Task: estimate the rev-vdW-DF2 result for an antiparallel bilayer of GaSe-type AlSe on SnS2 midway between AbC AccA and AbC BaaB stacking (anion positions in capital letters, lowest plane first, strained to remove the lattice mismatch) (remark: not checked against measurements; sensitive to the choice of valence shells).
Answer: energy relative to AbC AccA stacking 18.70 meV per unit cell and distance from the top atomic plane of the lower layer to the bottom atomic plane of the upper layer 3.220 Å

Q: What does HSE06-D3(BJ) on r2SCAN+rVV10 geometries give for a bilayer of GaSe-type Ga2SSe (S-Ga-Ga-Se from the bottom) on PtSe2 in AbC BaaB stacking (anion positions in capital letters, lowest plane first, strained to remove the lattice mismatch) (remark: not checked against measurements; sensitive to the layer spacing, which this method didn't relax)?
A: The energy relative to AbC AccA stacking is -1.95 meV per unit cell.

Q: What does r2SCAN+rVV10 give for a bilayer of GaSe-type GaInSe2 (Se-Ga-In-Se from the bottom) on ZrSe2 in AbC BaaB stacking (anion positions in capital letters, lowest plane first, strained to remove the lattice mismatch) (remark: not checked against measurements)?
A: The energy relative to AbC AccA stacking is 13.19 meV per unit cell, the distance from the top atomic plane of the lower layer to the bottom atomic plane of the upper layer is 3.239 Å, the ΔV (top vacuum − bottom vacuum) is -318.2 mV, the in-plane rigid-layer mode frequency is 11.5 cm^-1, the layer-breathing phonon frequency with the layers treated as rigid is 26.1 cm^-1 and the areal density of electrons transferred from the bottom to the top layer is 0.62 ×10¹² cm⁻².

Q: What does r2SCAN+rVV10 give for an antiparallel bilayer of GaSe-type AlS on HfS2 in AbC CbbC stacking (anion positions in capital letters, lowest plane first, strained to remove the lattice mismatch) (remark: not checked against measurements)?
A: The energy relative to AbC AccA stacking is 63.74 meV per unit cell, the distance from the top atomic plane of the lower layer to the bottom atomic plane of the upper layer is 3.691 Å and the ΔV (top vacuum − bottom vacuum) is 118.9 mV.

Q: What does rev-vdW-DF2 give for a bilayer of GaSe-type Ga2SSe (Se-Ga-Ga-S from the bottom) on HfS2 midway between AbC AccA and AbC BaaB stacking (anion positions in capital letters, lowest plane first, strained to remove the lattice mismatch) (remark: not checked against measurements; sensitive to the choice of valence shells)?
A: The energy relative to AbC AccA stacking is 19.05 meV per unit cell and the distance from the top atomic plane of the lower layer to the bottom atomic plane of the upper layer is 3.222 Å.

Q: What does HSE06-D3(BJ) on r2SCAN+rVV10 geometries give for a bilayer of GaSe-type Ga2SeTe (Se-Ga-Ga-Te from the bottom) on ZrSe2 in AbC BaaB stacking (anion positions in capital letters, lowest plane first, strained to remove the lattice mismatch) (remark: not checked against measurements; sensitive to the layer spacing, which this method didn't relax)?
A: The energy relative to AbC AccA stacking is 15.22 meV per unit cell.

Q: What does rev-vdW-DF2 give for a bilayer of GaSe-type GaInSe2 (Se-Ga-In-Se from the bottom) on SnSe2 in AbC BaaB stacking (anion positions in capital letters, lowest plane first, strained to remove the lattice mismatch) (remark: not checked against measurements; sensitive to the choice of valence shells)?
A: The energy relative to AbC AccA stacking is 4.14 meV per unit cell and the distance from the top atomic plane of the lower layer to the bottom atomic plane of the upper layer is 3.066 Å.